DFT results

orthorhombic calcium zirconate, (100) face, top layer 2 O, then CaO by r²SCAN → filled surface states above valence top 0.35 eV, tensile surface stress averaged over directions 0.5 N/m
Ba3SrNb2O9 (space group P63/m), (10-10) surface, ending in 2 Ba (out of Ba2Nb2) over 2 O, O, O, 2 Nb (out of Ba2Nb2) and 2 O by r²SCAN → filled surface states above valence top 0.31 eV, tensile surface stress averaged over directions 0.6 N/m
Ruddlesden-Popper Sr3Fe2O6, (101) face, top layer FeO, then O by r2SCAN+U → filled surface states above valence top 0.14 eV, tensile surface stress averaged over directions 2.1 N/m
paracostibite (cobalt antimony sulfide), (001) face, top layer Sb, then Co by r²SCAN → filled surface states above valence top 0.41 eV, tensile surface stress averaged over directions 0.4 N/m
ZnAlCrS4 (space group Imma, orthorhombic), (110) face, top layer a half-occupied layer of Zn, then 2 S by r²SCAN → filled surface states above valence top 0.37 eV, tensile surface stress averaged over directions 0.2 N/m
FeAlF5 (space group Immm, orthorhombic), (110) face, top layer a half-occupied layer of F, then F and FeAlF2 by r2SCAN+U → filled surface states above valence top 0.31 eV, empty surface states below conduction bottom 0.35 eV, tensile surface stress averaged over directions 2.1 N/m
NiV2O6 (nickel metavanadate) (space group P-1, triclinic), (010) face, top layer 3 O, then V by r2SCAN+U → filled surface states above valence top 0.11 eV, tensile surface stress averaged over directions -0.4 N/m
AgCoPtO4 (space group Imma), (110) surface, ending in half a plane of Ag over O by r2SCAN+U → filled surface states above valence top 0.30 eV, empty surface states below conduction bottom 0.54 eV, tensile surface stress averaged over directions 0.5 N/m
CaWO4 (calcium tungstate) (space group P2/c, monoclinic), (001) face, top layer O, then O by r²SCAN → filled surface states above valence top 0.14 eV, tensile surface stress averaged over directions 2.6 N/m
PdGeF6 (space group R-3, rhombohedral), (0001) face, top layer a half-occupied layer of Pd, then 3 F by r²SCAN → filled surface states above valence top 0.88 eV, empty surface states below conduction bottom 0.20 eV, tensile surface stress averaged over directions -0.5 N/m
Ba3CrO5 (space group I4/mcm, tetragonal), (101) face, top layer a half-occupied layer of O, then O and Ba by r2SCAN+U → filled surface states above valence top 0.40 eV, tensile surface stress averaged over directions 0.2 N/m
LaSb5O12 (space group R-3m, rhombohedral), (10-14) face, top layer a half-occupied layer of Sb, then SbO by r²SCAN → filled surface states above valence top 0.42 eV, empty surface states below conduction bottom 1.06 eV, tensile surface stress averaged over directions 0.7 N/m